First-principles data

silver tellurite (Ag₂TeO₃) in Pma2, #28 by PBE+D3(BJ) => orientationally averaged electronic relative permittivity ε_r,∞ 6.786, direction-averaged n(0) 2.605
tetragonal CaTiO3 in I4/mcm by DFT (PBE) => orientationally averaged electronic relative permittivity ε_r,∞ 6.338, direction-averaged n(0) 2.518, birefringence n_∥ − n_⊥ relative to the optic axis 0.014; vs experiment: CaTiO3 (Pnma): electronic permittivity 6 (300 K); CaTiO3 (perovskite, Pnma): size of the birefringence 0.017 (at 589 nm); CaTiO3 (perovskite, orthorhombic, Pnma): refractive index 2.38 (at 589 nm)
InGaP2 in Pmn21 by DFT (PBE) (remark: doubtful) => orientationally averaged electronic relative permittivity ε_r,∞ 11.23, direction-averaged n(0) 3.351
Ca1 Pb1 S2 in P4/mmm, #123, with the lattice vectors of CaPbSe₂ by DFT (PBE) (remark: doubtful) => orientationally averaged electronic relative permittivity ε_r,∞ 9.271, direction-averaged n(0) 3.045
InGa3N4 in Pm, -1% uniaxial strain along [010] by DFT (PBE) (remark: doubtful) => orientationally averaged electronic relative permittivity ε_r,∞ 7.604, direction-averaged n(0) 2.757
cubic strontium chloride by PBE+D3(BJ) => orientationally averaged electronic relative permittivity ε_r,∞ 2.877, direction-averaged n(0) 1.696, birefringence n_∥ − n_⊥ relative to the optic axis 0.000; vs experiment: electronic permittivity 2.7 (fluorite, 80 K), refractive index 1.65 (at 589 nm)
InNbC2 in P63mc by DFT (PBEsol) (remark: doubtful) => orientationally averaged electronic relative permittivity ε_r,∞ 16.06, direction-averaged n(0) 4.007
TiSiC2 in P3m1 by DFT (PBEsol) (remark: doubtful) => orientationally averaged electronic relative permittivity ε_r,∞ 14.01
B3 aluminum phosphide by DFT (PBEsol) => orientationally averaged electronic relative permittivity ε_r,∞ 8.300, direction-averaged n(0) 2.881, birefringence n_∥ − n_⊥ relative to the optic axis 0.000; vs experiment: electronic permittivity 7.56, refractive index 2.99 (zinc-blende, at 500 nm)
Al1 As1 In1 P1 in Pmm2, #25, strained +4.5% in shear between [100] and [001] by DFT (PBEsol) (remark: doubtful) => orientationally averaged electronic relative permittivity ε_r,∞ 10.76, direction-averaged n(0) 3.279
Li2 Nb1 O6 Ta1 in R3, #146, pressure: 2 GPa by DFT-LDA => orientationally averaged electronic relative permittivity ε_r,∞ 5.386, direction-averaged n(0) 2.321, birefringence n_∥ − n_⊥ relative to the optic axis 0.009
monoclinic sodium hydroxide in P2₁/m, #11 by PBE+D4 => orientationally averaged electronic relative permittivity ε_r,∞ 2.395, direction-averaged n(0) 1.548; vs experiment: NaOH (orthorhombic, Cmcm): refractive index 1.472 (at 589 nm, greatest principal value)